According to HSE06, AgZnGa6 in No. 123 has a density of states within about 0.2 eV of the Fermi level of 0.295 states/eV per atom.

According to HSE06, Al6P2As3Sb in No. 115 has a theoretical band gap of 1.57 eV.